{"compound": "Pb₃AgSc₅", "space_group": "P6₃/mcm", "method": "r²SCAN", "B_0 [GPa]": 74}
{"compound": "Na4O(OH)2", "space_group": "I4/mmm", "method": "r2SCAN+rVV10", "B_0 [GPa]": 19}
{"compound": "Hf₁₂Si₁₃", "space_group": "Pmmn", "method": "r²SCAN", "B_0 [GPa]": 157}
{"compound": "Ca₃CoSe₄O₁₂", "space_group": "I4₁/a", "method": "r2SCAN+U", "B_0 [GPa]": 51}
{"compound": "chalcopyrite SnBeAs₂", "method": "r²SCAN", "B_0 [GPa]": 68}
{"compound": "WMg₃N₄", "space_group": "Pmn2₁", "method": "r2SCAN+rVV10", "B_0 [GPa]": 135}
{"compound": "NbNaTe₂", "space_group": "P6₃/mmc", "method": "r2SCAN+rVV10", "B_0 [GPa]": 53}
{"compound": "Fe₇Gd₈O₂₄", "space_group": "P-1", "method": "r²SCAN", "B_0 [GPa]": 160}
{"compound": "HfPbO₃", "space_group": "Pnma", "method": "PBEsol", "B_0 [GPa]": 172, "lab value": "HfPbO3 (orthorhombic perovskite, Pbam): bulk modulus = 142 GPa"}
{"compound": "half-Heusler SnPtTi", "method": "r²SCAN", "B_0 [GPa]": 151}
{"compound": "Sn₇Li₃Te₁₀", "space_group": "P4/mmm", "method": "r²SCAN", "B_0 [GPa]": 40}
{"compound": "CaSrKNF₂", "space_group": "R3m", "method": "r²SCAN", "B_0 [GPa]": 51}
{"compound": "RhNi₇As₇Se₈S", "space_group": "P1", "method": "r²SCAN", "B_0 [GPa]": 99}
{"compound": "Fe₉AcSi₄", "space_group": "I4/mcm", "method": "r²SCAN", "B_0 [GPa]": 118}
{"compound": "NiGe₂O₆", "space_group": "Pnma", "method": "r²SCAN", "B_0 [GPa]": 221}
{"compound": "Al₄FeLiO₈", "space_group": "F-43m", "method": "r2SCAN+U", "B_0 [GPa]": 191}
{"compound": "PbSn2O6", "space_group": "P42/mnm", "method": "r²SCAN", "B_0 [GPa]": 184}
{"compound": "Ca4ScGaAl2O10", "space_group": "P21/c", "method": "PBEsol", "B_0 [GPa]": 133}
{"compound": "Re₂B₃", "space_group": "P6₃/mmc", "method": "PBEsol", "B_0 [GPa]": 361}
{"compound": "Ti₂PbRb₂O₆", "space_group": "I4/mmm", "method": "r²SCAN", "B_0 [GPa]": 79}
{"compound": "La₂O", "space_group": "P4/mmm", "method": "r2SCAN+rVV10", "B_0 [GPa]": 77}
{"compound": "Al₂BaTe₄", "space_group": "P4/nbm", "method": "r2SCAN+rVV10", "B_0 [GPa]": 26}
{"compound": "Sn₃SrF₁₂", "space_group": "P2₁", "method": "r²SCAN", "B_0 [GPa]": 16}
{"compound": "Sr8CrNb15O48", "space_group": "P1", "method": "r²SCAN", "B_0 [GPa]": 117}
{"compound": "HfGaSe₃", "space_group": "P6₃/mmc", "method": "r2SCAN+rVV10", "B_0 [GPa]": 34}
{"compound": "WVBiO₇", "space_group": "P2₁", "method": "r2SCAN+rVV10", "B_0 [GPa]": 60}
{"compound": "Be₅Hg₂Mg₃F₂₀", "space_group": "Fddd", "method": "r²SCAN", "B_0 [GPa]": 96}
{"compound": "Zr2(CN2)N2", "space_group": "P21/c", "method": "r²SCAN", "B_0 [GPa]": 118}
{"compound": "AlMgAgS₃", "space_group": "C222₁", "method": "r2SCAN+rVV10", "B_0 [GPa]": 65}
{"compound": "HgIn2GeP4", "space_group": "P-42m", "method": "PBEsol", "B_0 [GPa]": 70}
{"compound": "PrPtSi", "space_group": "I41md", "method": "r²SCAN", "B_0 [GPa]": 121}
{"compound": "ZnIr₂Co", "space_group": "P-6m2", "method": "r²SCAN", "B_0 [GPa]": 259}